DFT results

When NiGe on Ge is measured, the Schottky barrier for electrons is 0.51 eV (single crystal, (100) face, n-type, P incorporated at interface, current-voltage) and the Schottky barrier for holes is 0.1 eV (film, 298 K, no sulfur segregation, approximate, I-V thermionic emission).
Q: What does r2SCAN with HSE06 band edges give for a film of NiGe on Ge(111)?
A: The electron barrier is 0.66 eV and the hole barrier is 0.00 eV.

Task: estimate the r²SCAN result for a film of CrP₂ on ZnO(0001̄).
Answer: interface energy 1.52 J/m²

Q: What does r²SCAN give for the largely disordered BaRe/amorphous HfO₂ interface (remark: a learned potential made the glass; this method failed its lab check)?
A: The effective work function is 3.197 eV.

Task: estimate the r2SCAN+rVV10 result for a film of Ga(010) on YB₆(111).
Answer: work of separation 1.36 J/m², work of adhesion (at most twice the metal's surface energy) 1.36 J/m², contact angle 88 degrees and spacing 1.82 Å

Q: What does r²SCAN give for C in place of Si at the interface of HfSi2(010) on Si(001) (1.69×10¹⁴ per cm²) (remark: another sort of site lies lower; the contact is strongly strained; a lone dopant may differ; an idealized interface; this method failed its lab check)?
A: The segregation energy (from the interior of Si) is -0.37 eV, the segregation energy (from the interior of HfSi2) is -1.22 eV and the partition energy (inside HfSi2 less inside Si) is 0.85 eV.

Task: estimate the r2SCAN+rVV10 result for R3m InSe(0001)/Pbcm PbO(100).
Answer: work of separation 0.28 J/m², shortest distance across 3.75 Å and interface dipole 0.23 eV

Task: estimate the r²SCAN result for TiSi(001)/Si(111), O interstitial at the interface (1.95×10¹⁴ per cm²) (remark: an idealized interface; this method failed its lab check).
Answer: shift of the electron barrier (doped less clean) -0.06 eV

Task: estimate the r2SCAN with HSE06 band edges result for the crystalline Os/amorphous Al₂O₃ interface, with 7 interfacial O atoms per nm² (remark: a learned potential made the glass; doubtful).
Answer: hole barrier 2.465 eV

Q: What does r2SCAN+rVV10 with HSE06 band edges give for a Fm3̄m SrCl₂(111)/P6₃mc CdSe(101̄0) junction?
A: The valence offset (film less substrate) is -2.33 eV and the conduction offset (film less substrate) is 2.86 eV.

Q: What does r²SCAN give for a film of Sc on GaAs(110)?
A: The interface energy is -2.79 J/m².

Task: estimate the r2SCAN+rVV10 result for C2/c SrAl4O7(100) on P21/m HfSe3(001).
Answer: work of separation 0.31 J/m², shortest distance across 2.93 Å and interface dipole -0.04 eV

Task: estimate the r2SCAN with HSE06 band edges result for the PtTl/amorphous HfO₂ interface (remark: a learned potential made the glass; doubtful).
Answer: hole barrier 3.635 eV